Computed values

According to DFT (PBEsol), Cl6 Mo1 Na1 [R-3, No. 148] has a bulk elastic modulus of 13 GPa.

According to DFT (PBEsol), Co2 Pt1 Ti3 [P4/mmm, No. 123] has a net magnetization of 0.17 μB per atom.

According to DFT (r2SCAN), chalcopyrite BeSiN2 (biaxial ε∥ = -1%, (110) plane) (remark: without LO-TO splitting) has a highest-frequency Γ mode without LO–TO splitting of 918 cm^-1.

At the r²SCAN+D4 level, cinnabar (HgS) [P3221] (-4.5% biaxial strain in the (10-10) plane) shows a strain energy of 15.91 meV/atom and a mean in-plane stress (negative in compression) of -2.466 GPa.

At the PBEsol+SOC level, Cu2 In1 Pd2 Sn1 [I4mm, No. 107] (+1.6% biaxial strain in (110), no Poisson relaxation) shows a density of states within about 0.2 eV of the Fermi energy of 0.409 states/eV per atom.

At the PET-OMAD-S (machine-learned potential) level, C4 Cd1 N8 Sr3 [R-3m, No. 166] shows a cell volume per atom of 15.8 Å³/atom.

According to PET-MAD-S 1.6 (machine-learned potential), Ba2Bi [I4/mmm] has a heat of formation of -1.03 eV per atom.

According to hybrid DFT (HSE06), Au5 Nb1 [Cmmm, No. 65] has a cell volume per atom of 17.6 Å³/atom.

At the WC level, Hf1 Nb1 Ni1 [P4/nmm, No. 129] shows a density of states within about 0.4 eV of the Fermi energy of 0.832 states/eV per atom.

According to WC, Cu3Au-type TiIr3 (biaxial ε∥ = +1%, (111) plane) has a density of states within about 0.2 eV of the Fermi energy of 0.705 states/eV per atom and an avg. Fermi velocity vF of 4.705 10⁵ m/s.

At the DFT (r2SCAN) level, Ag1 I5 Zn2 [P1, No. 1] shows a highest phonon frequency at q = 0 for the cell used in the calculation of 205.7 cm^-1.

At the HSE03 level, Sc3GaN4 [Cmmm] shows a calculated smallest direct gap of 1.359 eV.

According to DFT (r2SCAN), MgCd2S2Se [Imm2] (at 3 GPa) has a cell volume per atom of 24.4 Å³/atom.

According to hybrid DFT (HSE06), Ca1 Eu1 Ge6 Pd1 Pt1 [Amm2, No. 38] has a net magnetization of 0.69 μB per atom.

According to DFT (PBEsol), Ga5 Ir1 Zr3 [P-62m, No. 189] has a density of states within about 0.2 eV of the Fermi energy of 0.391 states/eV per atom, a GH of 75.92 GPa, a Young's modulus (Voigt–Reuss–Hill average) of 193.0 GPa, an elastic stiffness constant C11 of 214.8 GPa, an elastic stiffness constant C12 of 91.49 GPa and an elastic stiffness constant C13 of 106.7 GPa.

At the hybrid DFT (HSE06) level, anticotunnite Li2S (biaxial ε∥ = -0.5%, (100) plane) shows a calculated Eg of 4.93 eV.

According to hybrid DFT (HSE06), ordered Cd0.2Zn0.8Se [R3m, No. 160] (biaxial ε∥ = -0.75%, (0001) plane) has a lattice parameter along the a axis of 4.055 Å, a unit-cell parameter c of 50.59 Å, a mass per unit volume of 5.315 g cm⁻³, an average nearest-neighbor distance of 2.479 Å, a d_min(Cd–first shell) of 2.592 Å and a maximum first-shell bond length around cadmium of 2.642 Å.

According to DFT (r2SCAN), AlZnSn [P63mc] has a cell volume per atom of 21.3 Å³/atom.

At the DFT (PBEsol) level, Ga4Al3PAs6 [R3m] (+3% uniaxial strain along [0001], other dimensions held) shows a lowest zone-centre optic mode frequency (negative when imaginary) of 36.06 cm^-1.

According to optB88-vdW, Lu2 N2 Zr1 [R-3m, No. 166] has a density of states within about 0.2 eV of the Fermi energy of 0.473 states/eV per atom.

According to DFT (PBEsol), As1 H1 Sr1 Zn1 [P3m1, No. 156] has a lowest zone-centre optic mode frequency (negative when imaginary) of 121.4 cm^-1.

At the SCAN level, Ca2 N1 Sb1 Zn1 [P4/mmm, No. 123] shows a cell volume per atom of 20.1 Å³/atom.

At the SevenNet-0 (machine-learned potential) level, Cd3 Ga3 S2 Sb3 Se1 [Cm, No. 8] shows a heat of formation of -0.38 eV per atom.

According to r²SCAN+rVV10, NiPdAg2O4 [P2/m] (+2% biaxial strain in the (001) plane) has a strain energy of 5.505 meV/atom and a mean in-plane stress (negative in compression) of 3.554 GPa.